Computed values

Pt3RhO5 (Pmm2) by DFT (r2SCAN) => V/N 12.5 Å3/atom
Si2Bi2Se (P-3, trigonal) by r²SCAN+rVV10 => V/N 27.6 Å3/atom
SrZrNSF (Pmmn) by DFT (r2SCAN) => V/N 17.7 Å3/atom
Li3In3Bi2 (R-3m) by DFT (r2SCAN) => V/N 27.4 Å3/atom
GeNbO4 (P1, triclinic), spin-unpolarized by DFT (r2SCAN) => V/N 13.1 Å3/atom
Ti2MoMn2AlC4 (P-6m2, hexagonal) by DFT (r2SCAN) => V/N 10.7 Å3/atom
NaBe2BC2 (Pnma, orthorhombic) by DFT (r2SCAN) => V/N 10.4 Å3/atom
In2NbO3 (P21) by DFT (r2SCAN) => V/N 16.4 Å3/atom
Mg2Rh5AlB2 (P4/mbm, tetragonal) by DFT (r2SCAN) => V/N 12.6 Å3/atom
TeS (P3121, trigonal) by r²SCAN+D4 => V/N 29.3 Å3/atom
Ba2Ag4O3 (R-3m) by DFT (r2SCAN) => V/N 21.2 Å3/atom
MoSn3As6 (P21), no spin by r²SCAN+rVV10 => V/N 21.6 Å3/atom
Cu3Ir4O12 (Im-3) by r²SCAN+U => V/N 10.7 Å3/atom
Mn3AlAs3 (P3m1) by r²SCAN+rVV10 => V/N 21.0 Å3/atom
NbV2Se6 (P-31m) by r²SCAN+rVV10 => V/N 21.4 Å3/atom
Mg5Se3S2 (Immm, orthorhombic) by r²SCAN+rVV10 => V/N 19.1 Å3/atom